First-principles data

Formula; Case; Theory; Remark; ΔE‡ (from the start of the path) [eV]
H-terminated Si(001)-(2×1) except at the reaction site; reaction SnCl4(g) → SnCl3* + Cl* (dissociative adsorption) at neighbouring atoms of two dimers in one row (bare Si and bare Si), periodic surface cell, 2.36 nm²; r²SCAN+rVV10; "this method missed its lab check on barriers; no saddle was found"; 0.00